First-principles data

InGaZnO4 (amorphous, low density, 5.53 g/cm³), O atom (bonded to 2 In and 1 Zn; 3.41 Å from the defect) at an O vacancy holding one H (charge -1; as H on metal; the missing O was bonded to 3 In and 1 Ga; nearest metals Ga at 1.9 Å, In at 2.6 Å, In at 2.7 Å, In at 3.1 Å and Ga at 3.2 Å); r2SCAN (remark: not checked against measurements; a learned potential made the glass; metals trap two of the electrons, and in HSE06 such forms are almost never as stable as charge +1; includes a lasting rearrangement of the glass; without the cell's charged background, about 0.2 eV higher per unit of positive charge; with the core hole its sign may differ); O 1s BE shift (initial state only) vs. mean O BE of the defect-free film -0.31 eV; initial-state chemical shift of the O 1s XPS binding energy from the same atom's defect-free value 0.05 eV